transition-state theory on ωB97M-V//r2SCAN+rVV10 gives tetrakis(dimethylamido)hafnium adsorbed on a full inhibitor layer of 1,2,4-triazole (bound by triazole + NH2* → C2H2N3* + NH3; 3.4 per nm²), less one molecule per cell, on a-Si3N4 with 4.3 NH2/nm² and 4.3 NH/nm² (1.16 nm² surface unit cell, gas-phase pressure of 10 Pa) (remark: not checked against measurements; one patch of a glass that a learned potential made; the slab has a lower form; with estimated vibrations) a base-10 logarithm of the equilibrium fractional coverage of the intact adsorbate at 250 °C, without reactions of -3.8.
transition-state theory on rev-vdW-DF2//r2SCAN+rVV10 predicts that MoO2Br2 adsorbed on AlN(0001), with NH2 on three in four of the top Al atoms and NH3 on the rest (1.00 nm² cell, gas at 10 Pa) (remark: not checked against measurements; includes a surface proton's move; the polar slab has an unscreened field) has a base-10 logarithm of the equilibrium fractional coverage of the intact adsorbate at 250 °C, without reactions of -10.5.
transition-state theory on rev-vdW-DF2//r2SCAN+rVV10 gives H2 adsorbed on a full inhibitor layer of aniline (bound by aniline → C6H6N* + ½ H2; 2.0 per nm²) on bare W(110) surface (1.48 nm² surface unit cell, gas-phase pressure of 10 Pa) (remark: r2SCAN+rVV10 missed its lab check on layers' densities and losses; includes a rearrangement of the surface; the adsorbed molecule has a nearly broken bond) a base-10 logarithm of the equilibrium fractional coverage of the intact adsorbate at 250 °C, without reactions of -8.4.
transition-state theory on r2SCAN+rVV10 gives Mo(CO)6 adsorbed on a full inhibitor layer of trimethoxy(propyl)silane (bound by Si(nPr)(OMe)3 → SiC5H13O2* + CH2O* + ½ H2; 2.0 per nm²), less one molecule per cell, on bare Mo(110) surface (1.54 nm² surface unit cell, gas-phase pressure of 10 Pa) (remark: not checked against measurements; the adsorbed molecule has taken so much charge that it has all but reacted; the inhibitors move aside, over an unknown barrier; with estimated vibrations) a base-10 logarithm of the equilibrium fractional coverage of the intact adsorbate at 250 °C, without reactions of 0.0.
transition-state theory on r2SCAN+rVV10 gives MoF6 adsorbed on a full inhibitor layer of aniline (bound by aniline → C6H6N* + ½ H2; 4.5 per nm²), less one molecule per cell, on clean (100)-oriented TiN surface (1.78 nm² surface unit cell, gas-phase pressure of 10 Pa) (remark: not checked against measurements; it binds more strongly between the inhibitors; the adsorbed precursor is ionized, so this holds only at about one per cell; with estimated vibrations) a base-10 logarithm of the equilibrium fractional coverage of the intact adsorbate at 400 °C, without reactions of -0.9.
transition-state theory on HSE06-D3(BJ)//r2SCAN+rVV10 gives acetic acid adsorbed on Cu2O(100) model of the Cu native oxide, with 5.6 bridging OH sites per nm² (1.43 nm² surface unit cell, gas-phase pressure of 10 Pa) (remark: not checked against measurements) a base-10 logarithm of the equilibrium fractional coverage of the intact adsorbate at 250 °C, without reactions of -5.1.
transition-state theory on rev-vdW-DF2//r2SCAN+rVV10 predicts that tetrakis(dimethylamido)hafnium adsorbed on a full inhibitor layer of HCOOH (bound by HCOOH → CHO2* + ½ H2; 6.7 per nm²), less one molecule per cell, on bare Cu(111) surface (1.48 nm² surface unit cell, gas-phase pressure of 10 Pa) (remark: not checked against measurements; the inhibitors move aside, over an unknown barrier; with estimated vibrations) has a base-10 logarithm of the equilibrium fractional coverage of the intact adsorbate at 250 °C, without reactions of -6.2.
transition-state theory on r2SCAN+rVV10 gives AlCl3 adsorbed on a full inhibitor layer of (dimethylamino)trimethylsilane (bound by SiMe3(NMe2) + H* → SiC3H9* + C2H7N; 0.7 per nm²) on methylated a-SiO2 representing SiOCH, with surface densities of 2.8 nm⁻² for Si-CH3 and 1.4 nm⁻² for OH (1.45 nm² surface unit cell, gas-phase pressure of 10 Pa) (remark: not checked against measurements; one patch of a glass that a learned potential made; the slab may have a lower form; with estimated vibrations) a base-10 logarithm of the equilibrium fractional coverage of the intact adsorbate at 250 °C, without reactions of -2.7.
transition-state theory on rev-vdW-DF2//r2SCAN+rVV10 gives (1-ethyl-1,4-cyclohexadiene)(ethylbenzene)ruthenium adsorbed on a full inhibitor layer of acetic acid (bound by AcOH → C2H3O2* + ½ H2; 7.6 per nm²), less one molecule per cell, on bare Ru(0001) surface (1.57 nm² surface unit cell, gas-phase pressure of 10 Pa) (remark: not checked against measurements; with estimated vibrations) a base-10 logarithm of the equilibrium fractional coverage of the intact adsorbate at 250 °C, without reactions of -11.1.
transition-state theory on r2SCAN+rVV10 predicts that (cyclopentadienyl)tris(dimethylamido)hafnium adsorbed on a full inhibitor layer of butylphosphonic acid (bound by BuPO3H2 + OH* → PC4H10O3* + H2O; 3.3 per nm²), less one molecule per cell, on amorphous HfO2 with 6.7 OH per nm² (1.19 nm² cell, gas at 10 Pa) (remark: not checked against measurements; one patch of a glass that a learned potential made; with estimated vibrations) has a base-10 logarithm of the equilibrium fractional coverage of the intact adsorbate at 250 °C, without reactions of -4.4.
transition-state theory on r2SCAN+rVV10 gives HfCl4 adsorbed on a full inhibitor layer of acetylacetone (enol) (bound by Hacac → C5H7O2* + H*; 2.6 per nm²) on bare C54-TiSi2(001) (1.57 nm² cell, gas at 10 Pa) (remark: not checked against measurements; the slab has a lower form; with estimated vibrations) a base-10 logarithm of the equilibrium fractional coverage of the intact adsorbate at 250 °C, without reactions of -9.0.
transition-state theory on rev-vdW-DF2//r2SCAN+rVV10 predicts that MoCl5 adsorbed on a full inhibitor layer of aniline (bound by aniline → C6H6N* + ½ H2; 3.4 per nm²), less one molecule per cell, on bare WC(0001), ending in W (0.88 nm² surface unit cell, gas-phase pressure of 10 Pa) (remark: not checked against measurements; with estimated vibrations) has a base-10 logarithm of the equilibrium fractional coverage of the intact adsorbate at 400 °C, without reactions of 0.0.